Simulation summary

CsRbMgGeTe4 (space group #5) by DD-r2SCANH with spin-orbit coupling → difference between the lowest direct and fundamental band gaps (E_dir − Eg) in DD-r2SCANH 0.24 eV
W3Te2S4 (space group #42) by DD-r2SCANH with spin-orbit coupling → difference between the lowest direct and fundamental band gaps (E_dir − Eg) in DD-r2SCANH 0.45 eV
Na2SbAsSe4 (space group P1) by DD-r2SCANH with spin-orbit coupling → difference between the lowest direct and fundamental band gaps (E_dir − Eg) in DD-r2SCANH 0.00 eV
cadmium zinc telluride (CdZn3Te4) (space group #121) by DD-r2SCANH with spin-orbit coupling → difference between the lowest direct and fundamental band gaps (E_dir − Eg) in DD-r2SCANH 0.00 eV